Computed values

PBE predicts that HoIr2B2 [Fddd] has a G-modulus of 50.2 GPa and a modulus of elasticity of 139 GPa. r²SCAN predicts that cubic Rb4AgAu3 [Im-3m, cubic] has a cell volume per atom of 35.1 Å3/atom. r²SCAN gives orthorhombic Mn2CoSb2 [Ibam, orthorhombic] a formation enthalpy of -0.14 eV/atom. DD-RSH-CAM with spin-orbit coupling predicts that Rb2SrSnTe4 [I-42m] has a theoretical band gap of 2.13 eV. r2SCAN+U predicts that tetragonal copper cobaltite (CuCo2O4) [I41/amd, tetragonal] has a formation enthalpy of -1.10 eV/atom. r2SCAN+rVV10 predicts that Sr2Pb(PO4)2 [R3m] has a magnetic moment per atom of 0.00 μB/atom. r²SCAN gives trigonal Sr6YCu3 [P-3m1, trigonal] a largest atom-resolved magnetic moment of 0.08 Bohr magnetons, a magnetisation μ_0M of 0.01 T and an absolute value of the spin polarization at E_F of 6 %. r²SCAN gives monoclinic Li2AgBiO4 [P2/c, monoclinic] a formation enthalpy of -1.22 eV/atom. r2SCAN+U predicts that monoclinic Mg2VO3 [C2/m, monoclinic] has a formation enthalpy of -2.74 eV/atom. r2SCAN+U+rVV10 fit to orders, Monte Carlo predicts that orthorhombic RbFeCl3 [Cmmm, orthorhombic] has a Néel temperature T_N from a fit to the energies of magnetic orderings of 162 K. In experiments on RbFeCl3 (P63/mmc), the Néel temperature is 2.55 K (3-d ordering of ferromagnetic chains). r²SCAN gives CaCdUF8 [I-4m2] a cell volume per atom of 14.9 Å3/atom. r²SCAN predicts that MgCoRuSb [F-43m] has a largest atom-resolved magnetic moment of 1.15 Bohr magnetons, a magnetisation μ_0M of 0.00 T, an absolute value of the spin polarization at E_F of 0.0 % and an energy change from FM to the most stable non-FM ordering of -74 meV per magnetic atom.